First-principles data

Task: estimate the PBEsol ΔSCF on r2SCAN geometries result for interstitial silver (Ag_i) in α-Al2O3 (space group R-3c, rhombohedral) (charge +1, atom: Ag with 6 O at 2.17 to 2.18 Å and 2 Al at 2.25 to 2.26 Å, part of the defect) (remark: such values missed their lab check, which had only other elements; metastable, as the same atoms form a lower defect).
Answer: Ag 3d core-level binding energy shift relative to substitutional Ag on the Al site in charge state -2 2.80 eV